Computed values

[r²SCAN+rVV10] In₄Ge₄Si₄AsP₃ [Cm]: formation enthalpy = -0.15 eV atom⁻¹
[Boltzmann equation in r²SCAN+U] magnesium vanadium oxide Mg₄VO₅ [R3̄m], temperature: 300 (remark: without scattering by spins): mean phonon thermal conductivity κ_ph at 300 K calculated using r2SCAN with a Hubbard U correction = 27.3 W m⁻¹ K⁻¹, lowest directional κ_L at 300 K (r2SCAN+U, phonon BTE) = 19.20 W m⁻¹ K⁻¹, ratio of maximum to minimum directional lattice thermal conductivity at 300 K from the Boltzmann transport equation with r2SCAN+U = 1.63